the reaction TiF4(g) + 16/3 SiH4(g) → TiSi2(s) + 1/3 SiHF3(g) + 3 SiH3F(g) + 6 H2(g) by ωB97M(2) with measured sublimation enthalpies and rev-vdW-DF2's formation energy of the solid (remark: the same calculation in ωB97M-V missed its lab check) => change in enthalpy on reaction, ΔH, at 298 K -1.66 eV
reaction Pt(acac)2(g) + 6 NH3(g) → Pt(s) + 6 HCN(g) + 4 CO(g) + 13 H2(g), acac: acetylacetonate by CCSD(T) with measured sublimation enthalpies => change in enthalpy on reaction, ΔH, at 298 K 12.55 eV
the reaction 1/2 [Al(N(CH3)2)3]2(g) + 1/3 [CuCl]3(g) → Cu(s) + Al(N(CH3)2)2Cl(g) + 1/2 HN(CH3)2(g) + 1/2 CH3NCH2(g) by ωB97M(2) with measured sublimation enthalpies (remark: the same calculation in ωB97M-V missed its lab check) => change in enthalpy on reaction, ΔH, at 298 K 0.83 eV
the reaction Co(acac)2(g) + 4 SiH3Cl(g) → CoSi2(s) + 3/2 CH3CCC(CH3)O(g) + 2 SiCl2(g) + 5/2 CO(g) + 17/2 H2(g), acac: acetylacetonate by ωB97M-V with measured sublimation enthalpies and rev-vdW-DF2's formation energy of the solid (remark: this method missed its lab check) => change in enthalpy on reaction, ΔH, at 298 K 6.68 eV
reaction NiCp2(g) + 5/16 (CH3)3CNH2(g) → Ni(s) + 35/16 CpH(g) + 5/16 HCN(g) by CCSD(T) with measured sublimation enthalpies => change in enthalpy on reaction, ΔH, at 298 K 0.97 eV
reaction Sc(Me-amd)3(g) + SiH3CH3(g) → ScSi(s) + 3 C2H4(g) + 6 HCN(g) + 11/2 H2(g) + CH4(g), Me-amd: N,N'-dimethylacetamidinate by ωB97M-V with measured sublimation enthalpies and rev-vdW-DF2's formation energy of the solid (remark: this method missed its lab check) => change in enthalpy on reaction, ΔH, at 298 K 12.07 eV
reaction 5 Ti(C6H6)2(g) + 3/2 Si3H8(g) → Ti5Si3(s) + 10 C6H6(g) + 3 H2(g) + 3/2 SiH4(g) by ωB97M-V with measured sublimation enthalpies and rev-vdW-DF2's formation energy of the solid (remark: this method missed its lab check) => change in enthalpy on reaction, ΔH, at 298 K -11.28 eV
the reaction 2 Co(CO)3(NO)(g) + SiHCl3(g) + 3 H2(g) → Co2Si(s) + 6 CO(g) + N2(g) + 3 HCl(g) + 2 H2O(g) by ωB97M(2) with measured sublimation enthalpies and rev-vdW-DF2's formation energy of the solid (remark: the same calculation in ωB97M-V missed its lab check) => change in enthalpy on reaction, ΔH, at 298 K 2.55 eV